DFT results

With HSE06+D3, we obtain for GeAsTe (space group Pnna, #52) a volume of 26.9 Å³/atom.

Calculations on Mg2AlB4O (space group R-3m) with DFT-r2SCAN yield a formation energy of -0.85 eV/atom.

Calculations on TlCuHfS3 (space group Cmcm) (temperature: 900, bands: hse06, carriers: holes, doping: 19) with AMSET without the carriers' screening of phonons (r²SCAN's bands fitted to HSE06's, with spin-orbit coupling) yield a Seebeck coefficient with 10¹⁹ holes per cm³ at 900 K by AMSET of 476 μV/K, a peak power factor with holes at 900 K by AMSET of 7.0 μW/(cm K²), a peak power factor with holes at 900 K by AMSET along the best axis of 9.8 μW/(cm K²), a ratio of the best axis's peak power factor with holes at 900 K by AMSET to the worst axis's at that doping of 3.5 and a peak figure of merit with holes at 900 K for an assumed lattice of 0.42.

Calculations on CrV(BO₃)₂ (space group R3̄, #148) with r²SCAN+U yield a theoretical least direct gap of 1.71 eV.